First-principles data

| crystal | system | functional | remark | isotropic part of the ¹H hyperfine tensor [MHz] | ¹H A-tensor principal value (smallest by absolute value) [MHz] | ¹H HFCC (intermediate-magnitude principal component) [MHz] | largest-magnitude principal value of the ¹H hyperfine tensor [MHz] |
|---|---|---|---|---|---|---|---|
| low-density a-InGaZnO4 model with ρ = 5.24 g·cm⁻³ | H atom (neighbours Ga at 1.62 Å (which has 3 O), Zn at 1.81 Å (3 O); nearest O at 2.68 and 2.83 Å) at an O vacancy holding one H (charge 0; as H on metal; the missing O was bonded to 2 Ga and 1 Zn; nearest metals Zn at 1.8 Å, Ga at 2.0 Å, Ga at 2.8 Å, Ga at 3.7 Å and Ga at 4.0 Å) | r2SCAN | not checked against measurements; a learned potential made the glass; this form is never the stable one in HSE06 | 6.4 | 5.4 | 5.6 | 8.2 |